Within r²SCAN, Al4IrYSi2 (space group P4/mmm) (remark: metallic, and in good metals electrons carry most of the heat) is found to have a B/G of 2.42, a longitudinal speed of sound of 5.75 km s⁻¹, a shear wave velocity of 2.97 km s⁻¹, an average speed of sound of 3.32 km s⁻¹, a Debye temperature (ΘD) of 380 K and a glass limit of κ_lat of 0.96 W/m-K.
Within r2SCAN+rVV10, ZnCaSrSb2 (space group Cmc21) is found to have an electron occupation of the 3d subshell per zinc atom of 10, an occupied Zn 3d band centre relative to the VBM of -7.51 eV, an electron occupation of the 5s subshell per antimony atom of 1.8, an occupied Sb 5s band centre relative to the VBM of -9.24 eV, an electron occupation of the 5p subshell per antimony atom of 4.8 and an occupied Sb 5p band centre relative to the VBM of -2.16 eV.
Within r²SCAN, Ga16Co7Hf6 (space group Fm-3m) is found to have a mean Bader atomic volume of hafnium of 15.0 Å³, a mean Bader atomic volume of cobalt of 13.7 Å³ and a mean Bader atomic volume of gallium of 14.8 Å³.
Zr3ScN (space group P21/c) was studied in r²SCAN, where its cell volume per atom equals 19.5 A^3/atom.
BiK2CsCl6 (space group C2/c) was studied in r2SCAN+rVV10, where its E(VB) − E(VB−1) equals 0.00 eV.
Within r²SCAN, Ni4CoLa (space group Cmmm) is found to have a magnetic moment on the lanthanum atom of -0.13 μ_B and a magnetic moment on the cobalt atom of 1.92 μ_B.
Within r2SCAN+rVV10, In3SI7 (space group P3m1) is found to have a nearest-neighbour In–S distance of 2.57 angstrom and a nearest-neighbour In–I distance of 2.93 angstrom.
RuCu2Ba3O9 (space group C2/m) was studied in r2SCAN+U, where its copper electric field gradient (Vzz) equals -11.1 ×10²¹ V/m², its EFG asymmetry parameter η at the Cu site equals 0.04, its Cu quadrupolar coupling magnitude equals 59.0 MHz, its position of the highest-frequency peak in the copper NQR spectrum equals 29.5 MHz, its ruthenium electric field gradient (Vzz) equals 6.03 ×10²¹ V/m² and its EFG asymmetry parameter η at the Ru site equals 0.04.
CoGaAlO4 (space group P4122) was studied in r2SCAN+U, where its average partial charge on cobalt by Bader partitioning equals 1.37 e, its average partial charge on gallium by Bader partitioning equals 1.99 e, its average partial charge on aluminum by Bader partitioning equals 2.58 e and its average partial charge on oxygen by Bader partitioning equals -1.48 e.
Within r²SCAN, Co4Si5 (space group P21/m) is found to have a single-crystal elastic constant C11 of 299 GPa, a single-crystal elastic constant C12 of 149 GPa, a single-crystal elastic constant C13 of 95.1 GPa, a single-crystal elastic constant C22 of 305 GPa, a single-crystal elastic constant C23 of 147 GPa and a single-crystal elastic constant C33 of 385 GPa.
Mn3Pd3Au2 (space group Cmmm) was studied in r²SCAN, where its magnetic moment equals 0.63 μ_B/atom.
Within r2SCAN+U, CrBO3 (chromium(III) borate) (space group R-3c) is found to have a chromium electric field gradient (Vzz) of -1.10 ×10²¹ V/m², an EFG asymmetry parameter η at the Cr site of 0.00, a Cr quadrupolar coupling magnitude of 3.98 MHz, a position of the highest-frequency peak in the chromium NQR spectrum of 1.99 MHz, a boron electric field gradient (Vzz) of 2.81 ×10²¹ V/m² and an EFG asymmetry parameter η at the B site of 0.00.